Simulation summary

Q: What does RPBE give for Ba2LaTaO6 (barium lanthanum tantalum oxide) [C2/m, no. 12] (-2% biaxial strain in the (001) plane) (remark: doubtful)?
A: The hole mass (harmonic mean over directions) is 2.843 m_e.

Q: What does PBE give for SnSi5 (tin silicide) [P3m1, no. 156] (remark: doubtful: the gap is so narrow that the bands may be inverted)?
A: The hole mass (harmonic mean over directions) is 0.188 m_e.